Simulation summary

1. MgMn(SeO4)2 (I-4m2): r2SCAN+U rms displacement at 298 K (O, c) 0.103 Å, rms displacement at 298 K (O, perpendicular to c) 0.119 Å
2. AlAg$_{2}$F$_{5}$ (Immm, no. 71): r2SCAN meta-GGA rms displacement at 298 K (F, a) 0.121 Å, rms displacement at 298 K (F, b) 0.129 Å, rms displacement at 298 K (F, c) 0.137 Å